DFT-HSE06 run on quartz (SiO2) in #154, vacancy-vacancy pair (Vac_O–Vac_O) (remark: v_O–v_O(+2) may not be converged) finished: binding energy (energy cost of separating the pair) for (Vac_O-Vac_O)^{••} formed from Vac_O^{×} + Vac_O^{••} = 0.92 eV
PBE0 run on m-HfO2, Sr-F pair (Sr_Hf–F_O) (remark: the host may rearrange around F_O–Sr_Hf(+1); the host may rearrange around Sr_Hf(0)) finished: binding energy (energy cost of separating the pair) for (F_O-Sr_Hf)^{•} formed from F_O^{•} + Sr_Hf^{×} = 0.65 eV
DFT-HSE06 run on monoclinic Ga2O3, H-S pair (H_i–S_O) finished: binding energy (energy cost of separating the pair) for E_F at midgap = 0.00 eV, binding energy (energy cost of separating the pair) for E_F at the CBM = 0.00 eV, binding energy (energy cost of separating the pair) for neutral pair from neutral constituents = 0.00 eV
DFT-HSE06 run on monoclinic ordered Hf0.5Zr0.5O2 in #7, H-vacancy pair (H_i–Vac_Hf), ordered alloy (remark: the host may rearrange around v_Hf–H_i(0); v_Hf(0) can rearrange into a lower defect; the host may rearrange around v_Hf(0); v_Hf can rearrange into a lower defect) finished: binding energy (energy cost of separating the pair) for neutral pair from neutral constituents = 5.18 eV
DFT-HSE06 run on GaN, Cd-Cd pair (Cd_Ga–Cd_Ga) finished: binding energy (energy cost of separating the pair) for (Cd_Ga-Cd_Ga)^{•} formed from Cd_Ga^{×} + Cd_Ga^{•} = 0.25 eV, binding energy (energy cost of separating the pair) for (Cd_Ga-Cd_Ga)^{×} formed from Cd_Ga^{×} + Cd_Ga^{×} = 0.21 eV, binding energy (energy cost of separating the pair) for (Cd_Ga-Cd_Ga)′ formed from Cd_Ga′ + Cd_Ga^{×} = 0.30 eV, binding energy (energy cost of separating the pair) for (Cd_Ga-Cd_Ga)′′ formed from Cd_Ga′ + Cd_Ga′ = -0.56 eV
DFT-HSE06 run on 4H-SiC, complex of a vanadium dopant on a Si site and a B dopant on a Si site finished: binding energy (energy cost of separating the pair) for (B_Si-V_Si)^{×} formed from B_Si′ + V_Si^{•} = 0.57 eV, binding energy (energy cost of separating the pair) for (B_Si-V_Si)′ formed from B_Si′ + V_Si^{×} = 0.12 eV, binding energy (energy cost of separating the pair) for (B_Si-V_Si)′′ formed from B_Si′ + V_Si′ = -0.39 eV
DFT-HSE06 run on CuAu-I ordered In0.5Ga0.5As in #115, vacancy-Te pair (Vac_In–Te_As), ordered alloy (remark: v_In can rearrange into a lower defect) finished: binding energy (energy cost of separating the pair) for E_F at the VBM = 0.78 eV, binding energy (energy cost of separating the pair) for E_F at midgap = 0.95 eV, binding energy (energy cost of separating the pair) for E_F at the CBM = 1.28 eV, binding energy (energy cost of separating the pair) for neutral pair from neutral constituents = 1.41 eV
DFT-r2SCAN run on HfSiO4 in I41/amd, Si on Hf's site next to Ti on Hf's site finished: binding energy (energy cost of separating the pair) for (Si_Hf-Ti_Hf)^{•} formed from Si_Hf^{•} + Ti_Hf^{×} = 0.27 eV, binding energy (energy cost of separating the pair) for (Si_Hf-Ti_Hf)^{×} formed from Si_Hf^{×} + Ti_Hf^{×} = 0.23 eV, binding energy (energy cost of separating the pair) for (Si_Hf-Ti_Hf)′ formed from Si_Hf^{×} + Ti_Hf′ = 0.42 eV, binding energy (energy cost of separating the pair) for (Si_Hf-Ti_Hf)′′ formed from Si_Hf′ + Ti_Hf′ = 0.15 eV, binding energy (energy cost of separating the pair) for (Si_Hf-Ti_Hf)′′′ formed from Si_Hf′′ + Ti_Hf′ = -0.24 eV